DFT results

[r2SCAN+rVV10 shifted to the HSE06 gap] Al(OH)2Cl·2H2O [C2/c]: direct absorption onset at α = 1 μm⁻¹ = 7.37 eV, theoretical absorption onset relative to the band gap = 0.31 eV, direct absorption onset at α = 10 μm⁻¹ = 7.88 eV, direct absorption coefficient at 589 nm = 0.00 per μm, ideal solar cell efficiency for a 0.5 μm thick absorber with direct absorption only = 0.0 %
[r2SCAN] Pt2Cu3Zn [Cmmm]: intraband plasma frequency = 6.08 eV, √⟨v_F²⟩ = 7.91 ×10⁵ m/s, ρλ = 11.2 ×10⁻¹⁶ Ω m², smallest intraband plasma frequency = 5.81 eV, plasma frequency along the direction where it is highest = 6.43 eV, resistivity scaling figure of merit ρλ for the best axis = 9.83 ×10⁻¹⁶ Ω m²
[r2SCAN+U+rVV10] MnS2O6F2 [P-3]: electric field gradient Vzz at F = 24.6 ×10²¹ V/m², F-site field-gradient asymmetry parameter = 0.00
[r2SCAN shifted to the HSE06 gap] Y2AgF7 (yttrium silver fluoride) [R-3m]: direct absorption onset at α = 1 μm⁻¹ = 5.95 eV, theoretical absorption onset relative to the band gap = 1.25 eV, direct absorption onset at α = 10 μm⁻¹ = 7.39 eV, direct absorption coefficient at 589 nm = 0.00 per μm, ideal solar cell efficiency for a 0.5 μm thick absorber with direct absorption only = 0.0 %
[r2SCAN] Y-Au-Al compound Y11Au4Al9 [Cmmm]: theoretical E_gap = 0.0 eV
[r2SCAN] Zr2TiPd4As4 (zirconium titanium palladium arsenide) [Pm]: ρλ product along the least favorable axis = 299 ×10⁻¹⁶ Ω m²
[r2SCAN] ordered FrI0.5Cl0.5 [R-3m]: bandgap (r2SCAN, SOC not included) = 4.16 eV
[r2SCAN+rVV10] ordered K0.625Na0.375Cl [R-3m]: shortest Na–Cl bond length = 2.88 Å, shortest K–Cl bond length = 3.00 Å
[r2SCAN] Ni-Zn compound Ni4Zn5 [I4/mmm]: 3d orbital population per Ni atom (occupied states) = 9.0, centre of gravity of the occupied Ni 3d states with respect to the Fermi energy = -1.80 eV, 3d orbital population per Zn atom (occupied states) = 10, centre of gravity of the occupied Zn 3d states with respect to the Fermi energy = -7.81 eV
[r2SCAN] Sc2ZrAl6 [P6/mmm]: average interband dielectric loss factor ε″ over the 800–2500 nm band = 28
[HSE06] Na3PdSc3O8 (sodium palladium scandium oxide) [R-3m]: theoretical E_gap = 3.4 eV
[r2SCAN] CoPdGe2 (cobalt palladium germanide) [Pmc21]: maximum spin moment within an atomic sphere = 0.66 Bohr magnetons
[r2SCAN+rVV10] C13H10IN3O7 [P-1]: atomic volume = 11 A^3/atom
[r2SCAN+U] La2Cu2O5 [P-1]: energy above the hull (EAH) = 26 meV per atom, mass per unit volume = 6.91 g cm⁻³
[r2SCAN] Sr-Mg-Al compound Sr4Mg3Al5 [P63/mmc]: incompressibility = 38 GPa
[r2SCAN+rVV10] (NH4)2PO3F·H2O [P21/c]: electron DOS effective mass = 0.54 m0, effective density of states in the conduction band at 300 K = 1e+19 cm⁻³, gap to the next-higher conduction band = 0.80 eV, hole effective mass mh* = 46 m0, valence band DOS mass = 24 m0, effective density of states at the valence band edge at 300 K = 3e+21 cm⁻³
[r2SCAN] Y-Mg-Zn-Al compound Y3Mg3ZnAl2 [P-62m]: stiffness matrix element C11 = 93.4 GPa, stiffness matrix element C12 = 26.5 GPa, stiffness matrix element C13 = 54.9 GPa, stiffness matrix element C33 = 76.5 GPa, stiffness matrix element C44 = 61.7 GPa
[r2SCAN] ZnCrSnF6 (zinc chromium tin fluoride) [Cc], 119Sn Mössbauer parameters: isomer shift at Sn nuclei (CaSnO3 or SnO2 standard) = 3.81 mm/s, quadrupole splitting (QS) at the Sn site = 1.45 mm/s, electric field gradient Vzz at Sn = -17.5 ×10²¹ V/m², Sn-site field-gradient asymmetry parameter = 0.06
[r2SCAN+U+rVV10] MnGa2Cl8 (manganese gallium chloride) [C2/m]: E_form = -1.4 eV per atom
[r2SCAN] perovskite PrRuO3: incompressibility = 198 GPa
[r2SCAN] Er-Mn-Sn compound ErMn6Sn6 [P6/mmm] (remark: metallic, and in good metals electrons carry most of the heat): ratio of bulk modulus to shear modulus = 1.30, longitudinal acoustic velocity = 4.04 km/s, transverse sound velocity = 2.49 km/s, average speed of sound = 2.75 km/s, TD = 305 K, lower limit of lattice thermal conductivity = 0.70 W/mK
[r2SCAN] Cs2Pt3O8 [C2/m]: 5p orbital population per Cs atom (occupied states) = 5.9, centre of gravity of the occupied Cs 5p states with respect to the Fermi energy = -7.71 eV, 5d orbital population per Pt atom (occupied states) = 7.5, centre of gravity of the occupied Pt 5d states with respect to the Fermi energy = -4.48 eV, 2p orbital population per O atom (occupied states) = 4.8, centre of gravity of the occupied O 2p states with respect to the Fermi energy = -3.78 eV
[r2SCAN + spin-orbit coupling] Ba2CaWN4 [Fddd]: spin-orbit-induced spin splitting in the valence band = 0.00 meV, spin-splitting coefficient αVB = 0.00 eV Å, conduction-electron spin splitting = 0.00 meV, spin-splitting coefficient α for conduction electrons = 0.00 eV Å
[r2SCAN+U] Ti2VO3(PO4) [P1]: effective mass of electrons = 6.90 m0
[r2SCAN] Zr5Si3Sb [P63/mcm]: 5p orbital population per Sb atom (occupied states) = 3.4, centre of gravity of the occupied Sb 5p states with respect to the Fermi energy = -4.00 eV
[r2SCAN] SrAgGe2 (strontium silver germanide) [Pnma]: real dielectric function ε1(633 nm) = 6.2, imaginary part of the dielectric constant at a wavelength of 633 nm = 13
[r2SCAN] La-Co-Al compound La2Co2Al [Cmmm]: electric field gradient Vzz at La = 13.0 ×10²¹ V/m², La-site field-gradient asymmetry parameter = 0.71, magnitude of CQ(La) = 64.9 MHz, La NQR frequency ν_NQR (highest line) = 13.2 MHz, electric field gradient Vzz at Co = -3.46 ×10²¹ V/m², Co-site field-gradient asymmetry parameter = 0.38
[r2SCAN+rVV10] Tl3Ce2BiS6 (thallium cerium bismuth sulfide) [C2/m]: electron effective mass along [10−1] = 0.18 m0, effective electron mass at 3° to the [101] direction = 0.54 m0, electron effective mass along [010] = 0.71 m0
[HSE06] SiAsTe3 [R-3]: theoretical minimum direct band gap = 1.15 eV, theoretical electronic band gap Eg with SOC included = 0.89 eV, theoretical smallest same-k valence-to-conduction gap with SOC = 0.93 eV
[r2SCAN+rVV10] Rb2ReCl4F2 [C2/m]: shortest Re–F bond length = 1.96 Å, shortest Re–Cl bond length = 2.36 Å, shortest Rb–F bond length = 2.79 Å
[r2SCAN+rVV10] Cs2CaAt2Cl2 [I4/mmm]: mean Cs Bader volume = 38.8 Å^3, mean Ca Bader volume = 13.7 Å^3, mean At Bader volume = 63.2 Å^3, mean Cl Bader volume = 33.3 Å^3
[r2SCAN+rVV10] Na2MgThTe4 (sodium magnesium thorium telluride) [P2/m]: theoretical minimum direct band gap = 1.49 eV, theoretical electronic band gap Eg with SOC included = 1.31 eV